Calculated properties

* H2O2 oxidation of the Si–H bond in Si(OSiH3)(SiH3)2-H in water in the presence of HCl (cluster model of native oxide on Si), microsolvated with 3 more H2O, 1 mol/L etchant, pre-formed etchant complex, alternative route, oxidation in a single step: LC-ωPBE-D3(BJ)/SMD//B3LYP-D4 (remark: this method missed its lab check) ΔG‡(25 °C, largest rise from reactants or any earlier minimum) 150.5 kJ mol⁻¹
* aqueous cleavage of the Si-O bond of Si(OH)3-OAs(OH)2 (a cluster model of arsenic-doped oxide) by water (helped by NH3), with 3 extra explicit water molecules and 1 M etchant, via an associative route: r2SCAN-D4/SMD//B3LYP-D4 (remark: this method missed its lab check) ΔG‡(25 °C, largest rise from reactants or any earlier minimum) 45.8 kJ mol⁻¹, log10(k_Eyring/s⁻¹) per bond at 25 °C with 1 mol/L etchant 4.8
* low-k OSG Si-O scission by HF2⁻(aq) with NH4⁺(aq) (cluster model Si(OSiH3)(CH3)2-OSiH3), associative mechanism, 3 additional explicit waters, preformed etchant complex at 1 mol/L: r2SCAN-D4/SMD//B3LYP-D4 (remark: this method missed its lab check) ΔG‡(25 °C, largest rise from reactants or any earlier minimum) 72.5 kJ mol⁻¹, log10 of the pseudo-first-order Eyring rate constant per bond in s⁻¹ at 25 °C and 1 mol/L preassociated etchant 0.1
* oxidation of the In–As bond in the InAs cluster model In(OH)2(H2O)-AsH2 by H2O2 in aqueous solution, 1 further explicit water, etchant at 1 mol/L, a second alternative to the lowest path found, multistep oxidation: ωB97M-V/C-PCM//B3LYP-D4 (remark: this method missed its lab check; probably too high, as this functional overestimates saddles with a long O-O bond; the metal has fewer neighbors than in many solids, so may react far more easily than its film; the metal may hold too few waters; ωB97M-V's barriers on metals are below measured ones) ΔG‡(25 °C, largest rise from reactants or any earlier minimum) 130.7 kJ mol⁻¹
* Si–Si backbond rupture by NH2O⁻ in an aqueous medium at a Si(111) site modeled as a SiH-Si corner of a Si10 cage with H termination, with 3 extra explicit water molecules and 1 M etchant, via an associative route: ωB97M-V/C-PCM//B3LYP-D4 (remark: this method missed its lab check) ΔG‡(25 °C, largest rise from reactants or any earlier minimum) 67.5 kJ mol⁻¹, log10(k_Eyring/s⁻¹) per bond at 25 °C with 1 mol/L etchant 1.0
* the aqueous oxidation of the Ge-Si bond of Ge(OH)3-SiH3 (a cluster model of SiGe) by peracetic acid with HF, 3 further explicit waters, etchant at 1 mol/L, its parts already together, multistep oxidation: LC-ωPBE-D3(BJ)/SMD//B3LYP-D4 (remark: this method missed its lab check; ωB97M-V's barriers for Ge and SiGe are far above those from measured etch rates) activation free energy at 25 °C (largest rise from the reactants or any earlier minimum, on or off the pathway) 79.8 kJ mol⁻¹, log10 of the pseudo-first-order Eyring rate constant per bond in s⁻¹ at 25 °C and 1 mol/L preassociated etchant -1.2
* the aqueous oxidation of the Si-Si bond of Si(OH)3-Si(OH)3 (a cluster model of silicon) by HO2⁻, 3 further explicit waters, etchant at 1 mol/L, multistep oxidation: ωB97M-V/SMD//B3LYP-D4 (remark: this method missed its lab check) ΔG‡(25 °C, largest rise from reactants or any earlier minimum) 25.2 kJ mol⁻¹, log10(k_Eyring/s⁻¹) per bond at 25 °C with 1 mol/L etchant 8.4
* AlCl2(H2O)–NHAl(OH)2(H2O) + H3O⁺(aq) (Al–N acid hydrolysis, AlN cluster model), with 3 extra water molecules treated explicitly, 1 mol L⁻¹ etchant, via hydrolysis: r2SCAN-D4/SMD//B3LYP-D4 (remark: this method missed its lab check; the metal has fewer neighbors than in many solids, so may react far more easily than its film; the metal may hold too few waters; ωB97M-V's barriers on metals are below measured ones; forms with a further bridge, which can be much lower, were left out) ΔG‡(25 °C, largest rise from reactants or any earlier minimum) 45.5 kJ mol⁻¹, log10(k_Eyring/s⁻¹) per bond at 25 °C with 1 mol/L etchant 4.8
* F⁻-induced Si–C bond rupture in Si(OH)3-CH2Si(OH)3 (a molecular model of SiC or SiCO) in aqueous media, with 3 extra explicit water molecules and 1 M etchant, via an associative route: ωB97M-V/C-PCM//B3LYP-D4 (remark: this method missed its lab check) ΔG‡(25 °C, largest rise from reactants or any earlier minimum) 115.9 kJ mol⁻¹, log10(k_Eyring/s⁻¹) per bond at 25 °C with 1 mol/L etchant -7.5
* the aqueous cleavage of the Ti-O bond of Ti(OH)F2-OTi(OH)3 (a cluster model of TiO2) by HF, 3 further explicit waters, etchant at 1 mol/L, a path on which the metal first binds the new group: r2SCAN-D4/SMD//B3LYP-D4 (remark: this method missed its lab check; rough, as its top isn't a saddle; the metal has fewer neighbors than in many solids, so may react far more easily than its film; the metal may hold too few waters; ωB97M-V's barriers on metals are below measured ones; forms with a further bridge, which can be much lower, were left out) ΔG‡(25 °C, largest rise from reactants or any earlier minimum) 73.9 kJ mol⁻¹, log10(k_Eyring/s⁻¹) per bond at 25 °C with 1 mol/L etchant -0.2
* oxidative attack of H2O2 together with HF on the Si–Si bond of the silicon model cluster Si(SiH3)3-SiH3 in water, 3 extra explicit H2O, preassociated etchant at 1 mol/L, multistep oxidation: PBE0-D3(BJ)/SMD//B3LYP-D4 (remark: this method missed its lab check) ΔG‡(25 °C, largest rise from reactants or any earlier minimum) 115.2 kJ mol⁻¹, log10 of the pseudo-first-order Eyring rate constant per bond in s⁻¹ at 25 °C and 1 mol/L preassociated etchant -7.4
* breaking of the Si-N bond by OH⁻(aq) in SiN_x modeled as the cluster Si(NH2)2F-NHSiH3, plus 6 explicit H2O, etchant conc. 1 M, proceeding associatively on a path other than the lowest found: LC-ωPBE-D3(BJ)/SMD//B3LYP-D4 (remark: this method missed its lab check; ωB97M-V's Si-N barriers are far below those from measured etch rates) ΔG‡(25 °C, largest rise from reactants or any earlier minimum) 48.2 kJ mol⁻¹
* the aqueous cleavage of the W-N bond of WO2(OH)-NHWO2OH (a cluster model of the oxidised surface of a nitride of W) by acid hydrolysis with H3O⁺, 3 further explicit waters, etchant at 1 mol/L, hydrolysis: ωB97M-V/SMD//B3LYP-D4 (remark: this method missed its lab check; the metal has fewer neighbors than in many solids, so may react far more easily than its film; the metal may hold too few waters; ωB97M-V's barriers on metals are below measured ones; forms with a further bridge, which can be much lower, were left out) ΔG‡(25 °C, largest rise from reactants or any earlier minimum) 43.1 kJ mol⁻¹, log10(k_Eyring/s⁻¹) per bond at 25 °C with 1 mol/L etchant 5.2
* aqueous oxidation of the Si-H bond of SiH-H on an edge of a ten-atom cage cut from silicon and capped with H, as on a (100) face (a cluster model of silicon) by peracetic acid with HF, one-step oxidation by 1 molar preassociated etchant with 3 added explicit waters: ωB97M-V/SMD//B3LYP-D4 (remark: this method missed its lab check) ΔG‡(25 °C, largest rise from reactants or any earlier minimum) 132.9 kJ mol⁻¹, log10 of the pseudo-first-order Eyring rate constant per bond in s⁻¹ at 25 °C and 1 mol/L preassociated etchant -10.5
* Zr(OH)F2–OZr(OH)3 + H3O⁺(aq) (Zr–O acid hydrolysis, ZrO2 cluster model), with 3 extra water molecules treated explicitly, 1 mol L⁻¹ etchant, via hydrolysis: LC-ωPBE-D3(BJ)/SMD//B3LYP-D4 (remark: this method missed its lab check; the metal has fewer neighbors than in many solids, so may react far more easily than its film; the metal may hold too few waters; ωB97M-V's barriers on metals are below measured ones; forms with a further bridge, which can be much lower, were left out) ΔG‡(25 °C, largest rise from reactants or any earlier minimum) 53.9 kJ mol⁻¹, log10(k_Eyring/s⁻¹) per bond at 25 °C with 1 mol/L etchant 3.3
* the aqueous cleavage of the Sn-O bond of Sn(OH)3-OIn(OH)2(H2O) (a cluster model of an oxide of In, Ga, Zn or Sn, such as IGZO or ITO) by water, 3 further explicit waters, in pure water, hydrolysis: ωB97M-V/C-PCM//B3LYP-D4 (remark: this method missed its lab check; the metal has fewer neighbors than in many solids, so may react far more easily than its film; the metal may hold too few waters; ωB97M-V's barriers on metals are below measured ones; forms with a further bridge, which can be much lower, were left out) ΔG‡(25 °C, largest rise from reactants or any earlier minimum) 41.7 kJ mol⁻¹, per-bond log10 TST rate (rate in s⁻¹) in water alone at T = 25 °C 5.5
* breaking of the Si-N bond by HF2⁻(aq) in SiN_x modeled as the cluster SiF3-N(SiH3)2, no further explicit waters, etchant at 1 mol/L, associative path: ωB97M-V/SMD//B3LYP-D4 (remark: this method missed its lab check; with so few waters the barrier may be far off; ωB97M-V's Si-N barriers are far below those from measured etch rates) ΔG‡(25 °C, largest rise from reactants or any earlier minimum) 52.3 kJ mol⁻¹, log10(k_Eyring/s⁻¹) per bond at 25 °C with 1 mol/L etchant 3.6
* oxidation of the In–P bond in the InP cluster model In(OH)2(H2O)-PH2 by Br2 in aqueous solution, with 3 more explicit water molecules and 1 mol dm⁻³ etchant, oxidation in more than one step, not the most favourable route found: ωB97M-V/C-PCM//B3LYP-D4 (remark: this method missed its lab check; rough, as a constrained structure stands in for a saddle; the metal has fewer neighbors than in many solids, so may react far more easily than its film; the metal may hold too few waters; ωB97M-V's barriers on metals are below measured ones) ΔG‡(25 °C, largest rise from reactants or any earlier minimum) 14.5 kJ mol⁻¹
* aqueous oxidation of the Si-H bond of Si(CH3)3-H (a cluster model of hydrogen-rich SiC or SiCO) by peracetic acid, microsolvated by 3 additional waters, 1 mol/L etchant, concerted oxidation: PBE0-D3(BJ)/SMD//B3LYP-D4 (remark: this method missed its lab check; B3LYP-D4 and ωB97M-V disagree, so the saddle may be misplaced) ΔG‡(25 °C, largest rise from reactants or any earlier minimum) 99.9 kJ mol⁻¹, log10(k_Eyring/s⁻¹) per bond at 25 °C with 1 mol/L etchant -4.7
* the aqueous oxidation of the Ge-Si bond of GeH3-SiH3 (a cluster model of SiGe) by H2O2 with HF, 3 further explicit waters, etchant at 1 mol/L, its parts already together, multistep oxidation: r2SCAN-D4/SMD//B3LYP-D4 (remark: this method missed its lab check; ωB97M-V's barriers for Ge and SiGe are far above those from measured etch rates) ΔG‡(25 °C, largest rise from reactants or any earlier minimum) 94.8 kJ mol⁻¹, log10 of the pseudo-first-order Eyring rate constant per bond in s⁻¹ at 25 °C and 1 mol/L preassociated etchant -3.8
* the aqueous cleavage of the Al-O bond of Al(OH)2(H2O)-OAl(OH)2(H2O) (a cluster model of Al2O3) by HBr, 3 further explicit waters, etchant at 1 mol/L, its parts already together, direct path with no adduct: ωB97M-V/SMD//B3LYP-D4 (remark: this method missed its lab check; the metal has fewer neighbors than in many solids, so may react far more easily than its film; the metal may hold too few waters; ωB97M-V's barriers on metals are below measured ones; forms with a further bridge, which can be much lower, were left out) ΔG‡(25 °C, largest rise from reactants or any earlier minimum) 64.5 kJ mol⁻¹, log10 of the pseudo-first-order Eyring rate constant per bond in s⁻¹ at 25 °C and 1 mol/L preassociated etchant 1.5
* the aqueous cleavage of the Si-O bond of Si(OH)3-OSi(NH2)3 (a cluster model of silicon oxynitride) by water (helped by H3PO4), 3 further explicit waters, etchant at 1 mol/L, an alternative to the lowest path found, associative path: LC-ωPBE-D3(BJ)/SMD//B3LYP-D4 (remark: this method missed its lab check) ΔG‡(25 °C, largest rise from reactants or any earlier minimum) 80.8 kJ mol⁻¹
* aqueous-phase hydrolysis of the In-P linkage by water in the In(OH)2(H2O)-PH2 cluster representing InP, 3 extra explicit H2O, pure water, hydrolysis reaction: LC-ωPBE-D3(BJ)/SMD//B3LYP-D4 (remark: this method missed its lab check; the metal has fewer neighbors than in many solids, so may react far more easily than its film; the metal may hold too few waters; ωB97M-V's barriers on metals are below measured ones) ΔG‡(25 °C, largest rise from reactants or any earlier minimum) 78.1 kJ mol⁻¹, per-bond log10 TST rate (rate in s⁻¹) in water alone at T = 25 °C -0.9
* aqueous scission of the germanium–silicon bond in GeH2(OH)-SiH3 (a molecular model for SiGe) by HF in the presence of H3O⁺, 3 more waters included explicitly, 1 mol dm⁻³ etchant with its components already associated, proceeds associatively, not by the lowest path found: PBE0-D3(BJ)/SMD//B3LYP-D4 (remark: this method missed its lab check; ωB97M-V's barriers for Ge and SiGe are far above those from measured etch rates) ΔG‡(25 °C, largest rise from reactants or any earlier minimum) 176.1 kJ mol⁻¹